{"formula": "Rb₃Pb₂I₂Br₅", "sg": "I4/mmm", "xc": "r2SCAN+rVV10", "valence-band separation Ev1 − Ev2 [eV]": 0.28}
{"formula": "ZrTiO4", "sg": "Cmmm", "xc": "r2SCAN meta-GGA", "valence-band separation Ev1 − Ev2 [eV]": 0.45}
{"formula": "P4ON6", "sg": "Pnnm", "xc": "r2SCAN meta-GGA", "valence-band separation Ev1 − Ev2 [eV]": 0.00}
{"formula": "CsRb₂Ca₂Br₇", "sg": "I4/mmm", "xc": "r2SCAN+rVV10", "valence-band separation Ev1 − Ev2 [eV]": 0.00}